{"formula": "WAu5", "sg": "Cmmm", "xc": "HSE06 hybrid DFT", "remark": "without LO-TO splitting", "ω_max(Γ) [cm-1]": 148}
{"formula": "rhombohedral Cd₂STe", "sg": "R3m", "xc": "DFT (PBEsol)", "remark": "without LO-TO splitting", "ω_max(Γ) [cm-1]": 258}
{"formula": "tetragonal Ir₆WMoTi₈", "sg": "I4/mmm", "xc": "MACE-MPA-0 (machine-learned potential)", "remark": "without LO-TO splitting", "ω_max(Γ) [cm-1]": 301}
{"formula": "tetragonal Al₄NiPtRu₂", "sg": "P4mm", "xc": "HSE06 hybrid DFT", "remark": "without LO-TO splitting", "ω_max(Γ) [cm-1]": 408}
{"formula": "rhombohedral ZnHgMg₃S₅", "sg": "R3m", "xc": "SevenNet-0 (machine-learned potential)", "remark": "without LO-TO splitting", "ω_max(Γ) [cm-1]": 344}
{"formula": "rhombohedral InBiCl₆", "sg": "R3̄", "xc": "PET-OMat-S+D3(BJ) (machine-learned potential)", "remark": "without LO-TO splitting", "ω_max(Γ) [cm-1]": 291}
{"formula": "tetragonal RhLa₃Te₂", "sg": "I4/mmm", "xc": "HSE06 hybrid DFT", "remark": "without LO-TO splitting", "ω_max(Γ) [cm-1]": 144}
{"formula": "tetragonal Ni₉FeNb₂", "sg": "P4/mmm", "xc": "MACE-MPA-0 (machine-learned potential)", "remark": "without LO-TO splitting", "ω_max(Γ) [cm-1]": 252}
{"formula": "rhombohedral H₆MnO₃F₃", "sg": "R3m", "xc": "PET-OMat-S (machine-learned potential)", "remark": "without LO-TO splitting", "ω_max(Γ) [cm-1]": 3189}
{"formula": "CaSnTeO6", "sg": "P312", "xc": "MACE-MPA-0 (machine-learned potential)", "remark": "without LO-TO splitting", "ω_max(Γ) [cm-1]": 641}
{"formula": "monoclinic SnAgNi₄", "sg": "C2/m", "xc": "SevenNet-0 (machine-learned potential)", "remark": "without LO-TO splitting", "ω_max(Γ) [cm-1]": 221}
{"formula": "trigonal Ga₃B₃As₄Sb₂", "sg": "P3m1", "xc": "MACE-MPA-0 (machine-learned potential)", "remark": "without LO-TO splitting", "ω_max(Γ) [cm-1]": 459}
{"formula": "P2TeSeS", "sg": "C2/m", "xc": "PET-OMat-S+D3(BJ) (machine-learned potential)", "remark": "without LO-TO splitting", "ω_max(Γ) [cm-1]": 420}
{"formula": "orthorhombic Cd₂MgSbBi", "sg": "Cmc2₁", "xc": "MACE-MPA-0 (machine-learned potential)", "remark": "without LO-TO splitting", "ω_max(Γ) [cm-1]": 174}
{"formula": "monoclinic KH₂PO₃S", "sg": "Cm", "case": "+3% biaxial strain in the (001) plane", "xc": "DFT (PBEsol)", "remark": "without LO-TO splitting", "ω_max(Γ) [cm-1]": 2474}
{"formula": "monoclinic Zn₃NaCsO₄", "sg": "Cm", "xc": "MACE-MPA-0 (machine-learned potential)", "remark": "without LO-TO splitting", "ω_max(Γ) [cm-1]": 545}
{"formula": "cubic Cu₄RhTi", "sg": "F4̄3m", "xc": "SevenNet-l3i5 (machine-learned potential)", "remark": "without LO-TO splitting", "ω_max(Γ) [cm-1]": 419}
{"formula": "LuIrAl", "sg": "P-62m", "xc": "HSE06 hybrid DFT", "remark": "without LO-TO splitting", "ω_max(Γ) [cm-1]": 329}
{"formula": "monoclinic TaNb₃As₂Bi₂", "sg": "Cm", "xc": "PET-MAD-S 1.6 (machine-learned potential)", "remark": "without LO-TO splitting", "ω_max(Γ) [cm-1]": 266}
{"formula": "orthorhombic Zn₃Pb₂SeTe₄", "sg": "Immm", "xc": "SevenNet-0 (machine-learned potential)", "remark": "without LO-TO splitting", "ω_max(Γ) [cm-1]": 142}
{"formula": "C15 ZrCo2", "sg": "Fd-3m", "case": "+1% biaxial strain in the (001) plane", "xc": "DFT (PBEsol)", "remark": "without LO-TO splitting", "ω_max(Γ) [cm-1]": 305}
{"formula": "rhombohedral Y₂TeS", "sg": "R3m", "xc": "DFT-LDA", "remark": "without LO-TO splitting", "ω_max(Γ) [cm-1]": 325}
{"formula": "Ti3Ir3Ge2Si", "sg": "P-62m", "xc": "PET-OMat-S (machine-learned potential)", "remark": "without LO-TO splitting", "ω_max(Γ) [cm-1]": 423}
{"formula": "tetragonal PdCoSi₄", "sg": "P4/mmm", "xc": "DFT (PBEsol)", "remark": "without LO-TO splitting", "ω_max(Γ) [cm-1]": 396}
{"formula": "hexagonal LuCsTe₂", "sg": "P6₃/mmc", "xc": "MACE-MPA-0 (machine-learned potential)", "remark": "without LO-TO splitting", "ω_max(Γ) [cm-1]": 134}
{"formula": "monoclinic InSc₂LuN₄", "sg": "P2/m", "xc": "DFT (PBEsol)", "remark": "without LO-TO splitting", "ω_max(Γ) [cm-1]": 610}
{"formula": "CsCrSO6", "sg": "P312", "xc": "PET-OMat-S (machine-learned potential)", "remark": "without LO-TO splitting", "ω_max(Γ) [cm-1]": 735}
{"formula": "orthorhombic Pb₂MgSbBi", "sg": "Cmc2₁", "xc": "DFT (PBEsol)", "remark": "without LO-TO splitting", "ω_max(Γ) [cm-1]": 200}
{"formula": "monoclinic WTa₂O₈", "sg": "Cm", "xc": "PET-OMat-S (machine-learned potential)", "remark": "without LO-TO splitting", "ω_max(Γ) [cm-1]": 952}
{"formula": "monoclinic C₈H₄N₂Se₂", "sg": "P2₁/c", "case": "at 0.5 GPa", "xc": "HSE06+D3", "remark": "without LO-TO splitting", "ω_max(Γ) [cm-1]": 3227}
{"formula": "cubic InCd₃", "sg": "Pm3̄m", "case": "+0.8% biaxial strain in the (001) plane", "xc": "r2SCAN meta-GGA", "remark": "without LO-TO splitting", "ω_max(Γ) [cm-1]": 117}
{"formula": "trigonal CoRbO₆I", "sg": "P312", "xc": "MACE-MPA-0 (machine-learned potential)", "remark": "without LO-TO splitting", "ω_max(Γ) [cm-1]": 613}